Simulation summary

| crystal | case | functional | remark | result |
|---|---|---|---|---|
| α-In$_{2}$Se$_{3}$-type monolayer of Ga$_{2}$S$_{2}$Se (S-Ga-Se-Ga-S from the bottom) | relaxed from a polar start, fourfold metal below and sixfold above | DFT (r2SCAN) | not checked against measurements | a 3.657 Å; thickness measured from the bottom atomic plane to the top atomic plane 6.09 Å; z$_{X}$,mid − (z$_{M1}$ + z$_{M2}$)/2 0.340 Å; out-of-plane 2D polarization (positive upward) -12.68 pC/m; electrostatic potential step ΔV (upper minus lower vacuum) -1.432 V |
| a parallel bilayer of GaSe-type AlSe sliding from AbbA BccB to AbbA CaaC stacking | sites lettered from the bottom, anions in capitals | r²SCAN+rVV10 | - | in-plane lattice parameter a constrained to the monolayer value 3.741 Å |
| a 4-layer stack of GaSe in AbbA BaaB AccA CaaC stacking | sites lettered from the bottom, anions in capitals | r²SCAN+rVV10 | - | in-plane lattice parameter a constrained to the monolayer value 3.751 Å |
| an antiparallel bilayer of CdI2-type ZnCl2 sliding from AbC AcB to AbC BaC stacking | sites lettered from the bottom, anions in capitals | rev-vdW-DF2 | not checked against measurements | in-plane lattice parameter a constrained to the monolayer value 3.549 Å; change in the electrostatic potential offset (upper vacuum plateau minus lower) -3.9 mV; switchable out-of-plane polarization P_2D (half the absolute change in dipole per area) 0.017 pC/m; interlayer shear strength 213 MPa; 2D elastic tensor component C$_{11}$ of one layer 43.3 N/m; 2D elastic tensor component C$_{12}$ of one layer 16.5 N/m |
| parallel bilayer of CdI2-type ZnBr2 on SnSe2 sliding from AbC AbC to AbC BcA stacking | sites lettered from the bottom, anions in capitals, strained to a common lattice | DFT-LDA | not checked against measurements | a 3.721 Å; change in the electrostatic potential offset (upper vacuum plateau minus lower) -22.1 mV; switchable out-of-plane polarization P_2D (half the absolute change in dipole per area) 0.098 pC/m; sliding energy barrier from AbC AbC stacking 18.50 meV per unit cell; area-normalized sliding barrier from AbC AbC stacking 1.543 meV Å⁻²; sliding barrier out of AbC BcA stacking 7.21 meV per unit cell |
| bilayer of MoSSe (Se-Mo-S from the bottom) over MoSSe (S-Mo-Se from the bottom) along the sliding path from AbA BcB to AbA CaC | at -2% biaxial strain, sites lettered from the bottom, anions in capitals | optB86b-vdW | not checked against measurements | a (constrained to the lattice constant of an identically strained monolayer) 3.161 Å; change in the electrostatic potential offset (upper vacuum plateau minus lower) 59.2 mV; switchable out-of-plane polarization P_2D (half the absolute change in dipole per area) 0.262 pC/m; 2D elastic tensor component C$_{11}$ of one layer 147.8 N/m; 2D elastic tensor component C$_{12}$ of one layer 31.8 N/m |
| a bilayer of GaSe-type GaInS2 (S-Ga-In-S from the bottom) on PtSe2 sliding from AbC AbbA to AbC BccB stacking | sites lettered from the bottom, anions in capitals, strained to a common lattice | DFT-LDA | not checked against measurements | a 3.669 Å; change in the electrostatic potential offset (upper vacuum plateau minus lower) -119.1 mV; switchable out-of-plane polarization P_2D (half the absolute change in dipole per area) 0.527 pC/m; energy barrier to sliding out of AbC AbbA stacking 32.05 meV per unit cell; area-normalised sliding barrier out of AbC AbbA stacking 2.748 meV Å⁻²; ΔE$_{slide}$ out of AbC BccB stacking 13.54 meV per unit cell |
| 6-layer WS$_{2}$ multilayer stacked AbA BcB CaC AbA CaC AbA from the bottom up | sites lettered from the bottom, anions in capitals | rev-vdW-DF2 | not checked against measurements | in-plane lattice parameter a constrained to the monolayer value 3.170 Å; potential step ΔV (upper minus lower vacuum) -183.1 mV; out-of-plane 2D polarization (positive upward) -1.621 pC/m |